Crystal, Symmetry, Case, Theory, Remark, Result, expt.
zircon-type VLaO₄, -, (001) in-plane biaxial strain of +0.75%, CHGNet 0.3.0 (machine-learned potential), -, elastic strain energy 0.605 meV per atom; average in-plane stress (tensile positive) 0.829 GPa, -
VAg6In, P4/mmm, -, MACE-MPA-0 (machine-learned potential), not the ground state; without LO-TO splitting, ω_max(Γ) 150 cm-1, -
C₈H₆BrN₃O₂, P-1, at p = 1 GPa, r²SCAN+D3(BJ), doubtful: two programs disagree under rVV10, shortest bond length from N to its first coordination sphere 1.044 Å, -
KTlCdZrS4, I222, -, TASK, doubtful, hole effective mass (harmonic mean over directions) 1.014 m0, -
RuTaHf₂, P4/mmm, -, r²SCAN, -, bulk modulus 171 GPa, -
SrPS₄, P-1, -, PBEsol, -, hole effective mass (harmonic mean over directions) 0.778 m0, -
cubic NbN, -, at p = 1.5 GPa, HSE06, -, computed band-gap energy 0.0 eV, "NbN (δ, cubic, Fm-3m) at ambient pressure: band gap 0 eV (a metal, no gap)"
Cu₂Pt₃Co₂, R3m, -, PET-OMat-S (machine-learned potential), -, lowest zone-center optical phonon frequency (negative if imaginary) 38.62 cm-1, -
ZnTe, P4₂/mnm, +1.5% [110]/[001] shear strain, r²SCAN, -, median optical transition energy 4.731 eV; elastic strain energy 0.360 meV per atom; shear stress 0.282 GPa, -
MoPd2Cu, Fmmm, -, r²SCAN, -, volume per atom 14 Å3/atom, -
Pb7STe6, C2/m, -, PBEsol, -, volume per atom 32 Å3/atom, -
RhNiTe, F-43m, -, LDA, -, mean density of states in a window of roughly ±0.2 eV centred on EF 1.101 states/eV per atom; Fermi velocity averaged over the Fermi surface 3.714 10⁵ m/s, -
Lu₄CSe₃, Cmmm, -, r²SCAN, -, density 9.569 g/cm3; average nearest-neighbor distance 2.600 Å; cell length a 7.891 Å; lattice constant b 11.00 Å; unit cell dimension c 3.793 Å; mean distance d_avg of the 6 nearest atoms from the Se site 2.845 Å, -
VNa₂CsO₄, I-42m, -, PET-MAD-S 1.6 (machine-learned potential), -, bulk modulus 46 GPa, -
Cu₂Pt₃Ba, P6/mmm, -, PBEsol+SOC, -, computed band-gap energy 0.0 eV, -
Ga₂Ni₂Se₅, P-3m1, -, r²SCAN+rVV10, -, mean density of states in a window of roughly ±0.2 eV centred on EF 0.398 states/eV per atom; Voigt–Reuss–Hill shear modulus 24.77 GPa; E_VRH 63.21 GPa; second-order elastic constant C11 121.4 GPa; second-order elastic constant C12 40.40 GPa; second-order elastic constant C13 18.71 GPa, -
GeSi₂C₂Sn, I-4m2, -, rVV10, -, computed band-gap energy 0.0 eV, -
CrMoZrN₃, Imm2, -, HSE06, -, mean density of states in a window of roughly ±0.2 eV centred on EF 0.413 states/eV per atom, -
TiCs₂ClBr₅, I4mm, -, PET-MAD-S 1.6 (machine-learned potential), -, volume per atom 34 Å3/atom, -
SnAuZr, Pnma, in the ZrCuSn lattice, PBEsol, -, computed band-gap energy 0.0 eV, -
Ag₃Sr, R-3m, -, SOGGA, -, volume per atom 24 Å3/atom, -
SiS₂, I4/mcm, -, HSE06+D3(BJ), doubtful: it includes the strain energy of another functional's geometry, ΔEf -0.8 eV per atom, SiS2 (Ibam): formation enthalpy -250.6 kJ/mol (298 K)
Al₃Ga₅Se₇S, P3m1, -, PET-OMat-S+D3(BJ) (machine-learned potential), without LO-TO splitting, ω_max(Γ) 411 cm-1, -
ordered Mg₀.₅Cd₀.₅Se, I-42d, in the MgHgSe₂ lattice, PBEsol, -, computed direct band gap 1.438 eV, -